At the DFT (r2SCAN) level, Mn diffusion in bulk Cu (remark: this method missed its lab check) shows a relative energy of substitutional Mn, referenced to the most stable Mn state there of 0.00 eV and an energy difference between the substitutional Mn–vacancy pair on Cu sites and the most stable state of Mn there of 1.13 eV.